Simulation summary

At the r2SCAN+rVV10 level, antipolar orthorhombic (Pbca) Hf₀.₅Zr₀.₅O₂ doped with 6.25 cat.% Sc, charge-compensated by oxygen vacancies on 1.56% of the O sites (film constrained in plane to the (001) net of the polar phase, biaxially strained by -1%, own lowest-energy orientation, alloy modeled by one Hf₁₅Zr₁₅Sc₂O₆₃ SQS) shows a cell volume normalized per cation site of 33.01 Å3 and a σ_in-plane, mean (+ tensile, − compressive) of -3.2 GPa.
At the r2SCAN+rVV10 level, wurtzite Al0.67Sc0.33N with La on 8.33% of the cation sites ((0001) film at 0% biaxial strain, one quasi-random Al28Sc16La4N48 cell, uniform polarization reversal through the layered hexagonal structure) shows a saddle-point volume per cation site of 22.53 Å3, a c/a ratio at the saddle point of 1.410 and a computed E_g (at the transition state) of 1.51 eV.
According to r2SCAN+rVV10, layered hexagonal (held flat) AlN with In on 8.33% of the cation sites, with the dopants confined to every second basal plane (stress-free, Al44In4N48 cell) has a cell volume normalized per cation site of 20.26 Å3 and a lattice constant ratio (c/a) of 1.274.
At the r2SCAN+rVV10 level, Ca-doped polar orthorhombic ZrO₂ (Pca2₁) with Ca on 3.12% of cation sites and charge-compensating vacancies on 1.56% of O sites (biaxially strained (-1%) (111) film, single Zr₃₁CaO₆₃ SQS, coherent polarization reversal, O-crossing path through Pbcm (cation planes traversed)) shows a saddle-point volume per cation site of 33.11 Å3 and a computed E_g (at the transition state) of 3.66 eV.
According to r2SCAN+rVV10, P42/nmc tetragonal Hf₀.₅Zr₀.₅O₂ containing 12.5% titanium on the metal sites (zero stress, one Hf₁₄Zr₁₄Ti₄O₆₄ special quasirandom structure (SQS)) (remark: the tetragonal cell is distorted, and is tetragonal only on average) has a cell volume normalized per cation site of 33.26 Å3.
According to r2SCAN+rVV10, polar orthorhombic (Pca21) HfO₂ with Al on 3.12% of the cation sites and F on 1.56% of the anion sites (zero stress, one Hf₃₁AlO₆₃F SQS supercell, coherent switching, oxygen moving across the cation planes, Pbcm pathway) has a saddle-point volume per cation site of 32.17 Å3 and a computed E_g (at the transition state) of 4.87 eV.
According to r2SCAN+rVV10, AlN (wurtzite), Sc content 8.33% of cation sites (film orientation (0001), -2% biaxial strain, Al₄₄Sc₄N₄₈ simulation cell, one quasi-random structure) has a cell volume normalized per cation site of 20.75 Å3, a lattice constant ratio (c/a) of 1.642, a mean internal coordinate u of 0.3777 and a σ_in-plane, mean (+ tensile, − compressive) of -9.5 GPa.
According to r2SCAN+rVV10, antipolar orthorhombic (Pbca) HfO₂ doped with 3.12 cat.% Ba, charge-compensated by oxygen vacancies on 1.56% of the O sites (film constrained in plane to the (111) net of the polar phase, biaxially strained by +3%, own lowest-energy orientation, alloy modeled by one Hf₃₁BaO₆₃ SQS) has a cell volume normalized per cation site of 34.59 Å3 and a σ_in-plane, mean (+ tensile, − compressive) of 10.4 GPa.
According to r2SCAN+rVV10, w-GaN with 18.8% Zr and 6.25% compensating vacancies on the cation sublattice (zero stress, one Ga₃₆Zr₉N₄₈ special quasirandom structure (SQS)) has a cell volume normalized per cation site of 23.99 Å3, a lattice constant ratio (c/a) of 1.582 and a mean internal coordinate u of 0.3946.
According to r2SCAN+rVV10, polar orthorhombic (Pca21) Hf0.5Zr0.5O2 with C on 6.25% of the cation sites (stress-free, one quasi-random Hf15Zr15C2O64 cell, uniform polarization reversal with oxygen crossing the cation planes, through Pbcm) has a saddle-point volume per cation site of 33.31 Å3 and a computed E_g (at the transition state) of 4.04 eV.
According to r2SCAN+rVV10, Ba-doped polar orthorhombic ZrO₂ (Pca2₁) with Ba on 3.12% of cation sites and charge-compensating vacancies on 1.56% of O sites (biaxially strained (0%) (111) film, single Zr₃₁BaO₆₃ SQS, coherent polarization reversal, O-crossing path through Pbcm (cation planes traversed)) has a saddle-point volume per cation site of 33.65 Å3 and a computed E_g (at the transition state) of 3.93 eV.
At the r2SCAN+rVV10 level, t-phase ZrO₂ (space group P42/nmc) with 6.25 cation% In and 6.25 cation% Ta (zero stress, one Zr₂₈In₂Ta₂O₆₄ special quasirandom structure (SQS)) shows a cell volume normalized per cation site of 33.68 Å3.
According to r2SCAN+rVV10, h-BN-like Al₀.₆₇Sc₀.₃₃N with 8.33% Ga substitution on the cation sublattice, layers constrained to be planar (epitaxially strained to the (0001) plane of the wurtzite phase at +3% biaxial strain, single Al₂₈Sc₁₆Ga₄N₄₈ SQS) has a cell volume normalized per cation site of 21.51 Å3, a lattice constant ratio (c/a) of 1.305 and a σ_in-plane, mean (+ tensile, − compressive) of -8.6 GPa.
At the r2SCAN+rVV10 level, GaN (wurtzite), Sc content 8.33% of cation sites (film orientation (0001), +1% biaxial strain, Ga₄₄Sc₄N₄₈ simulation cell, one quasi-random structure) shows a cell volume normalized per cation site of 23.40 Å3, a lattice constant ratio (c/a) of 1.593, a mean internal coordinate u of 0.3813 and a σ_in-plane, mean (+ tensile, − compressive) of 3.9 GPa.
At the r2SCAN+rVV10 level, t-HfO₂ (P42/nmc) (+2% biaxial strain relative to the polar phase's (101) plane, lowest-energy orientation for this phase) (remark: the tetragonal cell is distorted, and is tetragonal only on average) shows a cell volume normalized per cation site of 33.37 Å3 and a σ_in-plane, mean (+ tensile, − compressive) of 1.0 GPa.
At the r2SCAN+rVV10 level, NaCl-type ZnO with Cd substituting 50% of the cations (zero stress, one Zn₂₄Cd₂₄O₄₈ special quasirandom structure (SQS)) (remark: an electronic state is unsure) shows a cell volume normalized per cation site of 22.75 Å3.
At the r2SCAN+rVV10 level, wurtzite ZnO with 2.08% uncompensated vacancies on the oxygen sublattice (Zn₄₈O₄₇ cell at zero stress, uniform ferroelectric switching through the h-BN-like structure) shows a saddle-point volume per cation site of 22.29 Å3, a c/a ratio at the saddle point of 1.310 and a computed E_g (at the transition state) of 1.31 eV.
According to r2SCAN+rVV10, wurtzite AlN with Lu on 4.17% of the cation sites (stress-free, one quasi-random Al46Lu2N48 cell) has a cell volume normalized per cation site of 21.18 Å3, a lattice constant ratio (c/a) of 1.597 and a mean internal coordinate u of 0.3825.
According to r2SCAN+rVV10, AlN (wurtzite), Ca content 8.33% and Hf content 8.33% of cation sites (zero stress, one Al₄₀Ca₄Hf₄N₄₈ special quasirandom structure (SQS)) has a cell volume normalized per cation site of 22.40 Å3, a lattice constant ratio (c/a) of 1.575 and a mean internal coordinate u of 0.3866.
At the r2SCAN+rVV10 level, tetragonal (P42/nmc) Hf0.5Zr0.5O2 with Sc on 12.5% of the cation sites and compensating vacancies on 3.12% of the O sites (clamped to the polar phase's (001) plane at 0% biaxial strain, in its own lowest orientation, one quasi-random Hf14Zr14Sc4O62 cell) shows a cell volume normalized per cation site of 33.24 Å3 and a σ_in-plane, mean (+ tensile, − compressive) of 1.6 GPa.
At the r2SCAN+rVV10 level, Mg-doped polar orthorhombic HfO₂ (Pca2₁) with Mg on 3.12% of cation sites and charge-compensating vacancies on 1.56% of O sites (uniform switching with polar-spacer interchange, (001) film, ε_biax = -1%, one quasirandom Hf₃₁MgO₆₃ cell) shows a saddle-point volume per cation site of 32.65 Å3 and a computed E_g (at the transition state) of 4.61 eV.
At the r2SCAN+rVV10 level, GaN (wurtzite), Lu content 16.7% of cation sites (film orientation (0001), +1% biaxial strain, Ga₄₀Lu₈N₄₈ simulation cell, one quasi-random structure) shows a cell volume normalized per cation site of 24.43 Å3, a lattice constant ratio (c/a) of 1.573, a mean internal coordinate u of 0.3847 and a σ_in-plane, mean (+ tensile, − compressive) of 3.4 GPa.
According to r2SCAN+rVV10, AlN:Ca,O (rock salt, Ca cation fraction 4.17%, O anion fraction 4.17%) (zero stress, one Al₄₆Ca₂N₄₆O₂ special quasirandom structure (SQS)) has a cell volume normalized per cation site of 16.89 Å3.
According to r2SCAN+rVV10, wurtzite Al0.75Sc0.25N with Ga on 33.3% of the cation sites (stress-free, one quasi-random Al20Ga16Sc12N48 cell, lowest unconstrained path found for polarization reversal in 48 formula units) has a saddle-point volume per cation site of 23.41 Å3, a c/a ratio at the saddle point of 1.556 and a computed E_g (at the transition state) of 3.05 eV.